1. interface between Rh3Mo and a-HfO2: DFT-r2SCAN (remark: a learned potential made the glass) separated-electrode WF 4.44 eV, work of separation with slabs frozen at the interface geometry 1.86 J/m^2
2. Rh2P(110) (Fm-3m) on top of CaZrO3(100) (Pnma): r2SCAN+rVV10 with HSE06 band edges (remark: this method failed a lab check: a barrier's change between two metals on one substrate) Schottky barrier to the conduction band 2.36 eV, Schottky barrier to the valence band 3.27 eV
3. MgPd(100) (Pm-3m)/Al2O3(01-12) (R-3c): r2SCAN+rVV10 (remark: this method failed a lab check: work of separation) ideal work of separation 1.23 J/m^2
4. SnTe(110) (Fm-3m)/ZnSiAs2(110) (I-42d): r2SCAN+rVV10 ideal work of separation 0.496 J/m^2, shortest distance across the interface 2.66 Å, interfacial dipole -0.410 eV
5. junction between CdTe0.875S0.125 and Cd0.875Mg0.125Se0.1875Te0.8125 on CdTe(110): HSE06+SOC conduction band step from CdTe0.875S0.125 to Cd0.875Mg0.125Se0.1875Te0.8125 0.0993 eV, valence band step from Cd0.875Mg0.125Se0.1875Te0.8125 to CdTe0.875S0.125 0.108 eV, computed bandgap of CdTe0.875S0.125 1.06 eV, computed bandgap of Cd0.875Mg0.125Se0.1875Te0.8125 1.27 eV
6. BiGaO3 (space group Pcca, #54): DFT-r2SCAN misfit strain for the best simple lattice match to Ge(001) 4.4 %
7. F-43m HfPdSn(100) on Fm-3m MnO(100): r2SCAN+rVV10 ideal work of separation 1.06 J/m^2, shortest distance across the interface 2.19 Å, interfacial dipole 0.438 eV
8. R-3m Bi(0001) on I4/mmm Pt2Si(112): r2SCAN+rVV10 ideal work of separation 1.16 J/m^2, shortest distance across the interface 2.74 Å, work function of Bi minus that of Pt2Si -1.12 eV
9. GeBi2Te4 on SnSe2: r2SCAN+rVV10 interlayer binding energy 13.8 meV/Å^2, interlayer spacing 3.52 Å, interfacial dipole -0.149 eV
10. GaN covered by a-Nd0.8Sc0.2O1.09N0.27: dielectric-dependent PBE0 (remark: a learned potential made the glass; 4f levels left out) computed gate dielectric bandgap 3.39 eV
11. Ba2MgWO6(110) (Fm-3m) on a SrTiO3(110) (Pm-3m) substrate, lattice match 2: r2SCAN+rVV10 with HSE06 band edges valence band step from SrTiO3 to Ba2MgWO6 -0.521 eV, conduction band step from SrTiO3 to Ba2MgWO6 0.433 eV
12. SrSn(111) (Cmcm)/Rb2S(110) (Fm-3m): r2SCAN+rVV10 (remark: this method failed a lab check: work of separation) ideal work of separation 0.616 J/m^2